Formula	Symmetry	Theory	Remark	Highest zone-center phonon [cm-1]
CuAl2-type diiron boride	-	HSE03	without LO-TO splitting	569
CaO₆Pd₂Sr	Amm2, No. 38	PBEsol	without LO-TO splitting	625